Crystal & Symmetry & System & Functional & Result & experiment \\
\hline
CaHg & Cmmm & In substituting for Hg, under +1% of biaxial strain in the (110) plane, 1 in 16 & PBEsol & length of lattice vector a 5.239 Å; b lattice parameter 5.312 Å; unit-cell parameter c 3.756 Å; average distance from the dopant site to its 8 nearest neighbors 3.277 Å; ΔV_atom/V_atom 0.210 % & - \\
hafnium trisulfide & #11 & isolated sheet, 2-layer slab & GLLB-SC & hole effective mass mh* harmonically averaged over directions 0.531 m0 & - \\
Ga2Al2PAs3 & #1 & neutral Ga on the As site (site 3 of 3), 32-atom supercell & PBEsol & calculated width of the largest electronic gap close to EF 0.298 eV; calculated energy separation between the highest filled and lowest empty states 0.000 eV & - \\
lithium fluoride & - & - & HSE06@PBE & calculated bandgap 11.53 eV & band gap = 13.7 eV (single crystal, optical absorption) \\